First-principles data

Task: estimate the PBEsol result for rhombohedral NiAg<sub>2</sub>Cu<sub>4</sub>(11-20) surface (#160) (6.6 Å thick layer).
Answer: calculated band gap 0.0 eV

Q: What does r2SCAN+SOC give for a neutral vacancy on the zinc sublattice (V<sub>Zn</sub>) (site 5 of 5) in tetragonal Ca<sub>2</sub>PdZn<sub>7</sub> (#115) (30-atom supercell, elemental reference states) (remark: doubtful: it includes the strain energy of another functional's geometry)?
A: The formation energy is 0.8 eV.

Q: What does HSE06 give for a neutral platinum interstitial (Pt<sub>i</sub>) in tetragonal Pt<sub>5</sub>AlSn (#123) (simulation box of 28 atoms)?
A: The density of states within about 0.4 eV of the Fermi level is 0.336 states/eV per atom.

Q: What does PBEsol give for monoclinic Al<sub>5</sub>NAs<sub>4</sub>(010) surface (#8) (7.7 Å thick layer)?
A: The electron affinity is 4.1 eV.